Calculated properties

- V7S8 (space group P-1): r²SCAN net magnetization 0.0 Bohr magnetons per atom
- Na2Ge2O5 (space group No. 14): r²SCAN net magnetization 0.0 Bohr magnetons per atom
- W8SnBi (space group No. 123): r²SCAN+rVV10 net magnetization 0.0 Bohr magnetons per atom
- Al28SiC20 (space group No. 12): r²SCAN net magnetization 0.0 Bohr magnetons per atom
- Y3BO6 (space group Pnma): r²SCAN net magnetization 0.0 Bohr magnetons per atom
- SrCaBN2H (space group Pnma): r²SCAN net magnetization 0.0 Bohr magnetons per atom
- WTeSe (space group No. 160): r²SCAN+rVV10 net magnetization 0.0 Bohr magnetons per atom
- Sr3Ce2O6 (space group C2/m): r²SCAN (remark: the magnetic order is undecided) net magnetization 0.2 Bohr magnetons per atom